Simulation summary

compound & case & functional & remark & e²qQ/h of ²⁷Al [MHz] \\
\hline
w-AlN & Be_Al–Ti_Al center, charge -1, spin 1/2, about Cs symmetry, nucleus: Al with 4 N at 1.88 to 1.90 Å, 2.94 Å from the atom with the most spin, mean of 2 alike & DD-PBE0 on HSE06 geometries & the sign means little, as η is near 1 & -2.49 \\